Crystal, Symmetry, Case, Theory, Remark, Result
gallium phosphide, -, Mnᵢ defect, DD-RSH-CAM, -, Mn–P nearest-neighbour bond length for charge +2 2.42 angstrom; Mn–P nearest-neighbour bond length for charge +1 2.36 angstrom; Mn–P nearest-neighbour bond length for charge 0 2.37 angstrom
ordered In₀.₅Al₀.₅P, "P-4m2, no. 115", Mnᵢ defect, DD-RSH-CAM, this charge state isn't settled, Mn–P nearest-neighbour bond length for charge +2 2.45 angstrom; Mn–P nearest-neighbour bond length for charge +1 2.44 angstrom